Calculated properties

Formula, Space group, Case, Functional, HSE06+SOC band gap of the bands used [eV]
LaCo4Sn3Sb9, P1, -, r²SCAN's bands fitted to HSE06's (with spin-orbit coupling), 0.12
K2TlGaSn4, Cc, "temperature: 600, bands: hse06, carriers: holes, doping: 19", r²SCAN's bands fitted to HSE06's (with spin-orbit coupling), 0.44
Cu2HfTe3, C2/m, "temperature: 600, bands: hse06, carriers: holes, doping: 19", r²SCAN's bands fitted to HSE06's (with spin-orbit coupling), 0.34
NaAlBiSb3, Pnma, "temperature: 600, bands: hse06, carriers: holes, doping: 19", r²SCAN's bands fitted to HSE06's (with spin-orbit coupling), 0.25
ScGe2SbTe6, R3, "temperature: 600, bands: hse06, carriers: electrons, doping: 19", r²SCAN's bands fitted to HSE06's (with spin-orbit coupling), 1.31
Ru2GeSi, P21, "temperature: 600, bands: hse06, carriers: holes, doping: 19", r²SCAN's bands fitted to HSE06's (with spin-orbit coupling), 0.53
Cu4MgNb2Te8, I-42m, -, r²SCAN's bands fitted to HSE06's (with spin-orbit coupling), 1.45
Ag3Cu8AuO6, P-1, -, r²SCAN's bands fitted to HSE06's (with spin-orbit coupling), 1.76
AgCuSiTe3, Cc, "temperature: 600, bands: hse06, carriers: holes, doping: 19", r²SCAN's bands fitted to HSE06's (with spin-orbit coupling), 0.82
Mg3CdSb8, C222, "temperature: 600, bands: hse06, carriers: holes, doping: 19", r²SCAN's bands fitted to HSE06's (with spin-orbit coupling), 1.22
Ba2ZnN2, I4/mmm, -, r²SCAN's bands fitted to HSE06's (with spin-orbit coupling), 1.21
KLaSn3Te5, R3m, "temperature: 600, bands: hse06, carriers: electrons, doping: 19", r²SCAN's bands fitted to HSE06's (with spin-orbit coupling), 0.53